transition-state theory on HSE06-D3(BJ)//r2SCAN+rVV10 with a ωB97M-V cluster correction run on H-covered Si(110) with one adatom bound to each topmost Si, etch step (*Si)(*SiH)2Si(CH3) + H2O(g) → (*Si)(*SiH)Si(CH3)(OH) + *SiH2 (H2O breaking the Si-Si chain bond), 1.25 nm² surface cell (remark: r2SCAN+rVV10 missed its lab check on barriers) finished: log10(r/s⁻¹) for barrier crossing per vacant site from the gas at 1 Torr and 25 °C = -40.7, log10(r/s⁻¹) for barrier crossing per vacant site from the gas at 1 Torr and 250 °C = -22.4, log10(r/s⁻¹) for barrier crossing per vacant site from the gas at 1 Torr and 600 °C = -12.6, log10 of the rate constant in s⁻¹ for passage from the adsorbed state through the TS at 25 °C = -34.6
HSE06 run on beta-Si3N4, Mg_Si–O_i pair, charge -1, spin 1/2, about Cs symmetry, nucleus: N with 1 O at 1.34 Å, 2 Si at 1.79 Å and 1 Mg at 2.22 Å, 1.34 Å from the atom with the most spin finished: a_iso(¹⁴N) = 14.8 MHz, nitrogen-14 anisotropic hyperfine parameter (A∥ − a)/2 = 14.8 MHz, e²Qq/h (¹⁴N) = 4.29 MHz, asymmetry of the EFG tensor = 0.04, site spin magnetisation (Voronoi-cell integration) = 0.270 electrons, net s-electron spin within the atom's projector augmented-wave sphere = 0.008 electrons
PBE0-D3(BJ) on r2SCAN+rVV10 geometries run on glassy Al2SiO5, reaction Al-O + H2 → Al-H + H-O of one molecule with one Al-O bond, for one representative 1.74 Å Al–O bond, attacked Al coordinated by 4 O, leaving O by 3 Al, at 100° and 129° to the breaking bond (remark: barely checked against measurements; a learned potential made the glass; other bonds change too; probably about 0.2 eV too low, to judge by coupled cluster on molecules; the search is unsure in glasses with a metal; the attacked bond doesn't fully break; a higher saddle may lie on the way) finished: E_TS (vs. free gas + empty glass) = 2.45 eV, reaction barrier measured from the molecule's most stable state beside the bond = 1.44 eV
LDA on r2SCAN+rVV10 geometries run on Hf0.5Zr0.5O2(001) thin-film capacitor (polar Pca2_1 phase) with NbN(001) electrodes at zero bias (short circuit), NaCl-type NbN strained onto a cation-ordered film of 8 cation planes, sharp-interface monodomain model, polarization relative to the cubic CaF₂-type structure (remark: not checked against measurements; the electrode is strained by up to 6.6%; the film became distorted at an interface) finished: out-of-plane internal field E_int in the film (positive if parallel to the polarization) = -6.1 MV/cm
HSE06 run on wurtzite GaN (P63mc), S_N–V_Ga pair, spin magnetic moments of 1 and 0 μB in charge states -1 and -2, respectively finished: mass-weighted displacement ΔQ between charge states -1 and -2 = 1.64 amu^½ Å, maximum atomic displacement between charge states -1 and -2 = 0.11 Å
r2SCAN run on Al3InAs4 (P-43m), point defect B_i, chemically ordered alloy finished: nearest-neighbour B–As distance, charge state +1 = 2.00 Å, nearest-neighbour B–Al distance, charge state 0 = 1.97 Å, nearest-neighbour B–Al distance, charge state -1 = 2.01 Å
rev-vdW-DF2//r2SCAN+rVV10 run on hydroxylated monoclinic HfO2(001), with 7.6 bridging OH per nm², reaction O-H* + O-Ti(OiPr)3* → (O)2Ti(OiPr)2* + iPrOH (later ligand exchange; following O-H* + Ti(OiPr)4 → O-Ti(OiPr)3* + iPrOH; the grafted Ti is bonded to two O and one OH of the surface), 1.06 nm² cell (remark: r2SCAN+rVV10 missed its lab check on barriers) finished: barrier height ΔE‡ = 0.73 eV, E_a,rev from an intermediate = 0.47 eV
r2SCAN on HSE06 geometries run on ZrHfO4 (Pc), Sc_Hf–Si_Hf pair, polar orthorhombic phase, Hf and Zr in alternate (001) planes, charge 0, spin 1/2, about C1 symmetry, nucleus: Zr with 7 O at 2.04 to 2.34 Å, 3.53 Å from the atom with the most spin (remark: a lower, rearranged state exists; the isotropic part is numerically unsure by about 3 MHz; the isotropic part lacks core polarization; in a test radical the isotropic part was over 25% off the all-electron value) finished: ⁹¹Zr Fermi contact term A_iso = 3.59 MHz
harmonic transition-state theory on optB88-vdW//rev-vdW-DF2 run on reaction RuCl2(CO)3* → RuCl2(CO)2* + CO* on Ru/Si-terminated CsCl-type RuSi(110) precovered with 5.1 Cl per nm², surface cell area 0.97 nm² (remark: the same calculation in rev-vdW-DF2 missed its lab check on clean surfaces' barriers; the saddle has no imaginary mode on a rigid slab; the layer rearranges into a higher form than its reference, and a lower one may exist; may be too fast, as any rise to the separated fragments isn't counted) finished: log10 of the reactive sticking coefficient at 300 °C, neglecting site blocking by the layer = 0.0
rev-vdW-DF2 run on Al(C2H5)(hfac) adsorbed on Al/Cu-terminated θ-CuAl2(101), hfac: hexafluoroacetylacetonate finished: shortest Al-Cu distance (adsorbate Al, surface Cu) = 2.41 Å, shortest Al(adsorbate)–Al(surface) bond length = 2.97 Å, shortest O-Al distance (adsorbate O, surface Al) = 1.96 Å, shortest C-Al distance (adsorbate C, surface Al) = 2.15 Å, r(Al–C) within the adsorbate = 1.96 Å, max. C-C bond length (adsorbate) = 1.54 Å
rev-vdW-DF2 run on F_ad on TaSi2(10-12) (Si termination), least tightly bound of 5 adsorbed F per cell (4.9 per nm²), on its energetically most favorable site, with the others kept on the surface finished: imaginary vibrational frequency of F in the fixed host (lowest of three modes) = 16 cm⁻¹, middle of three vibrational eigenfrequencies with only the F atom free to move = 119 1/cm, ν_max(F) (highest of 3 modes, fixed host) = 605 1/cm
CCSD(T)//ωB97X-D3(BJ) run on oxidative addition reaction Pt(CH3)2(CO)2 + CH4 → PtH(CH3)3(CO)2 in the gas phase (remark: the same calculation in ωB97M-V missed its lab check on activation energies; its basis overbinds saddles with such heavy atoms, so the barrier is probably too low) finished: enthalpy of the singlet transition state relative to the separated reactants at 298 K = 222.6 kJ mol⁻¹
RPBE run on Hf at the Σ11 (332)[1-10] symmetric tilt grain boundary in bcc Mo, one solute atom per 0.93 nm² (remark: the same calculation in r2SCAN missed its lab check) finished: min E_seg vs. substitutional solute in bulk Mo (E_seg < 0: segregation favored) = -0.59 eV
HSE06 on r2SCAN geometries run on amorphous Ga-Zn mixed oxide with a molar Ga-to-Zn ratio of 1:2, O atom (bonded to 1 Ga and 3 Zn; 3.47 Å from the defect) at an O vacancy holding two H (charge +2; as one H on metal and a hydroxyl; the missing O was bonded to 2 Ga and 1 Zn; nearest metals Ga at 1.9 Å, Ga at 1.9 Å, Ga at 2.9 Å, Zn at 3.0 Å and Zn at 3.3 Å) (remark: such values missed their lab check; a learned potential made the glass; the sign means little, as η is near 1) finished: nuclear quadrupole coupling constant C_Q of ¹⁷O = -2.07 MHz
PBE0-D3(BJ) on r2SCAN+rVV10 geometries run on glassy Ga2O3, reaction Ga-O + NH3 → Ga-NH2 + H-O of one molecule with one Ga-O bond, for one representative 2.01 Å Ga–O bond, attacked Ga coordinated by 6 O, leaving O by 3 Ga, at 112° and 136° to the breaking bond (remark: barely checked against measurements; a learned potential made the glass; other bonds change too; probably about 0.2 eV too low, to judge by coupled cluster on molecules; the search is unsure in glasses with a metal; includes a lasting rearrangement of the glass; a higher saddle may lie on the way) finished: E_TS (vs. free gas + empty glass) = 2.06 eV
r2SCAN run on (Ca, Ti) co-doped layered hexagonal AlN with 16.7% Ca and 16.7% Ti on the cation sites, layers held flat, Al32Ca8Ti8N48 SQS supercell, one configuration, coherent with wurtzite (0001) at -2% biaxial strain (remark: not checked against measurements) finished: energy above the wurtzite film = 486.1 meV per formula unit